HSE06 run on Mg2ZnV2O8 (C2/m) finished: formation energy from the elements = -2.45 eV/atom